Simulation summary

Task: estimate the HSE06 result for a substitutional Cu atom (Cu_Si) in diamond cubic silicon (charge +1, spin 1, about C3v symmetry, nucleus: Si with 4 Si at 2.35 to 2.39 Å, 3.87 Å from the atom with the most spin, mean of 3 alike) (remark: the ground state is unsure; the isotropic part lacks core polarization).
Answer: isotropic HFCC of ²⁹Si -3.21 MHz and axial component b of the ²⁹Si hyperfine tensor (A∥ = a + 2b) -1.32 MHz